Simulation summary

DFT (r2SCAN) run on HfPd₄Au₄ (space group I4/mmm, no. 139), (001) face, 7.8 Å film finished: mean density of states in a window of roughly ±0.2 eV centred on EF = 0.393 states/eV per atom